Computed values

- CN6NbTi6 (R3m), spin-orbit: if heavy: linear response in r²SCAN electron-phonon interaction constant λ 0.86
- Cr2Ni2O9Ti2 (P-3c1), temperature: 300: Boltzmann equation in r²SCAN+U (remark: without scattering by spins) average lattice thermal conductivity at room temperature from the Boltzmann transport equation with r2SCAN+U 10.68 W/m-K, lowest directional κ_L at room temperature (r²SCAN+U) 10 W/m-K, ratio of maximum to minimum directional lattice thermal conductivity at room temperature from the Boltzmann transport equation with r2SCAN+U 1.10
- Fe4ScY (F-43m): r2SCAN meta-GGA calculated electronic band gap 0.0 eV
- Ba3GaN3 (P63/m): HSE06 hybrid DFT calculated electronic band gap 1.2 eV
- NiSi2 (Fm-3m), spin-orbit: if heavy: r²SCAN with the coupling to phonons Sommerfeld coefficient γ (r2SCAN, SOC-corrected where applicable) 2.44 mJ/(mol K²)
- Bi8F6Ti (C2/m): r2SCAN meta-GGA net magnetization 0.0 Bohr magnetons per atom
- GeN2Si2 (Cmc2_1), temperature: 300: Boltzmann equation in PET-MAD, on a structure that the potential relaxed and DFT didn't Tr(κ_L)/3 at room temperature (BTE, ML interatomic potential) 36.16 W/m-K, largest eigenvalue of the κ_l tensor at room temperature (MLIP + BTE) 47.22 W/m-K, lowest principal lattice thermal conductivity (LTC) at room temperature from a phonon BTE calculation with a machine learning potential (MLP) 23.60 W/m-K, κ_L,max/κ_L,min at room temperature (MLIP, BTE) 2.00, MLIP-BTE average κ_lat at room temperature with no isotope scattering 39.12 W/m-K, phonon ⟨Γ/ω⟩ at room temperature (MLIP, BTE) 0.40 %
- Ge3Te2Se (P3m1), temperature: 900, bands: hse06, carriers: electrons, doping: 19: AMSET without the carriers' screening of phonons (r²SCAN's bands fitted to HSE06's, with spin-orbit coupling) relative contribution of polar optical phonons to electron scattering in the pure crystal at 900 K 71 %, Fröhlich scattering rate for electrons in the pristine material at 900 K 52.8 per ps, AMSET-predicted Seebeck coefficient α at 900 K for 10¹⁹ cm⁻³ electron doping -367 uV/K
- ClCs2NO3 (Pnma): r²SCAN+rVV10 calculated electronic band gap 4.0 eV
- NO3Sc4 (R-3m): r2SCAN meta-GGA net magnetization 0.0 Bohr magnetons per atom
- B2OSc2 (R-3m): r2SCAN meta-GGA E_form -1.9 eV atom⁻¹
- D03 Fe3Co (Fm-3m): r2SCAN meta-GGA V/N 11 Å^3/atom